[ωB97X-D3(BJ)] gaseous WH4Br: permanent dipole moment = 0.77 D
[scalar-relativistic r2SCAN] isolated system of one neutral tantalum atom and one neutral lead atom, lowest electronic state found, positive if the Pb end is positive: net electric dipole at a pair distance of 1.6 Å = -2.51 D, net electric dipole at a pair distance of 1.8 Å = -0.62 D, net electric dipole at a pair distance of 2 Å = -1.25 D, net electric dipole at a pair distance of 2.2 Å = -1.68 D, net electric dipole at a pair distance of 2.4 Å = -1.58 D
[ωB97X-D3(BJ)] gaseous CH3Si(CH3)2PH2: permanent dipole moment = 1.64 D
[rev-vdW-DF2] gaseous Cu4(C6H14PSe2)4 (C6H14PSe2 has SMILES CC(C)P(=[Se])([Se-])C(C)C), from the crystal with space group P21/c, 4 formula units per primitive cell: total dipole moment = 0.06 D, mean Cu–Se bond distance = 2.414 Å, mean ligand-bridged Cu–Cu distance = 2.672 Å
[ωB97X-D3(BJ)] gaseous SiF3SCH3: permanent dipole moment = 2.48 D
[ωB97M-V without VV10//ωB97X-D3(BJ)] gaseous GeH3(hmds), name: (bis(trimethylsilyl)amino)germane: total dipole moment = 0.19 D
[ωB97X-D3(BJ)] gaseous IrH(acac)(CH3), acac: acetylacetonate: permanent dipole moment = 3.38 D
[rev-vdW-DF2] gaseous InC6H13O3, the monomer of In2(C4H7O3)2(Me)4 (C4H7O3 has SMILES COC(=O)C(C)[O-]), from the crystal with space group P21: total dipole moment = 3.48 D, harmonic wavenumber of the lowest-frequency vibrational mode = 22 cm⁻¹
[ωB97X-D3(BJ)] gaseous TaH3Cl2: permanent dipole moment = 1.25 D
[ωB97X-D3(BJ)] gaseous RhH(O)(CO)3 (remark: a species has a lower, rearranged form): permanent dipole moment = 3.86 D
[ωB97X-D3(BJ)] gaseous RuO3(OH)(SH) (remark: a species has a lower, rearranged form; a ground state's spin is unsure): permanent dipole moment = 2.17 D
[ωB97X-D3(BJ)] gaseous Ta(N(CH3)2)(CH3O)4: permanent dipole moment = 0.07 D
[rev-vdW-DF2] gaseous Cr(C11H11)2 (C11H11 has SMILES Cc1ccc(C)[c-]2cccc12), from the crystal with space group Cc, 4 formula units per primitive cell: total dipole moment = 0.54 D, mean Cr–C bond distance = 2.158 Å
[ωB97X-D3(BJ)] gaseous SnH2Cl2: permanent dipole moment = 2.67 D
[ωB97M-V without VV10//ωB97X-D3(BJ)] gaseous Fe(OAc)3, name: tris(acetato)iron: total dipole moment = 0.15 D
[PBE0-D3(BJ)] gaseous Os(CO)4: total dipole moment = 0.00 D
[rev-vdW-DF2] gaseous Fe(C7H7O2)(C5H5) (C7H7O2 has SMILES COC([O-])=C1C=CC=C1), from the crystal with space group P21/c, 8 formula units per primitive cell: total dipole moment = 2.32 D, mean Fe–C bond distance = 2.034 Å
[rev-vdW-DF2] gaseous Ir(C9H15O2)3 (C9H15O2 has SMILES CCCCC(C(C)=O)=C(C)[O-]), from the crystal with space group P-1, 2 formula units per primitive cell, hypothetical packing copied from the Co analogue: total dipole moment = 0.07 D, mean Ir–O bond distance = 2.007 Å
[ωB97X-D3(BJ)] gaseous MoO(SiCl3)F3: permanent dipole moment = 0.44 D
[rev-vdW-DF2] gaseous Cr(C5H5)(allyl)(CO)2, from the crystal with space group P21/c, 8 formula units per primitive cell, an ordered model of a disordered crystal: total dipole moment = 4.33 D, harmonic wavenumber of the lowest-frequency vibrational mode = 38 cm⁻¹, mean Cr–C bond distance = 2.119 Å
[ωB97M-V without VV10//ωB97X-D3(BJ)] gaseous FeCpEt(CO)2, name: dicarbonyl(cyclopentadienyl)(ethyl)iron: total dipole moment = 2.39 D
[ωB97X-D3(BJ)] gaseous Rh(SiHCl2)(cod), cod: 1,5-cyclooctadiene: permanent dipole moment = 3.97 D
[ωB97M-V without VV10//ωB97X-D3(BJ)] gaseous LaH(NEtMe)2, name: bis(ethylmethylamido)hydridolanthanum: total dipole moment = 2.64 D
[ωB97X-D3(BJ)] gaseous WO(OH)F3: permanent dipole moment = 2.34 D